Computed values

## AcCN2F (P21/m), (010) surface, 6.2 Å film
r2SCAN+SOC results
remark: doubtful: it includes the strain energy of another functional's geometry
E_surf: 0.78 J/m2

## SrAu2Ga2Sn (#164), (11-20) surface, 9.0 Å slab
HSE12s results
remark: doubtful: it includes the strain energy of another functional's geometry
E_surf: 0.61 J/m2

## Zr3NbN4 (R-3m), (11-20) surface, 6.4 Å film
DFT-PBEsol results
E_surf: 2.80 J/m2

## NiAgCu5 (#107), (1 0 0) surface, 5.3 Å slab
DFT-r2SCAN results
remark: doubtful: it includes the strain energy of another functional's geometry
E_surf: 1.66 J/m2

## TaW2Mo8 (#12), (0 0 1) surface, 5.9 Å slab
PET-MAD-S 1.6 (machine-learned potential) results
E_surf: 3.48 J/m2

## Sr2GeNAs (P21/m), (010) surface, 3.9 Å film
mBEEF results
remark: doubtful: it includes the strain energy of another functional's geometry
E_surf: 0.41 J/m2

## CoSn4 (#125), (1 0 1) surface, 8.3 Å slab
r2SCAN+rVV10 results
remark: doubtful: it includes the strain energy of another functional's geometry
E_surf: 0.79 J/m2

## Hf5Ru4Ni (P4/mmm), (101) surface, 12.5 Å film
DFT-r2SCAN results
remark: doubtful: the cells may differ in a second way, such as a distortion that only some of them made, so their differences needn't come from the stated change
E_surf: 2.79 J/m2

## Cs2AgCl (Cmcm), (001) surface, 14.6 Å film
DFT-PBEsol results
E_surf: 0.20 J/m2

## MnRhCoSi (#216), (1 1 0) surface, 8.1 Å slab
MACE-MPA-0 (machine-learned potential) results
E_surf: 1.80 J/m2

## tantalum diarsenide (#139), (1 0 0) surface, 10.2 Å slab
DFT-PBEsol results
E_surf: 1.50 J/m2

## Sc4ZnC2Bi (#187), (11-20) surface, 8.4 Å slab
MACE-MPA-0 (machine-learned potential) results
E_surf: 1.20 J/m2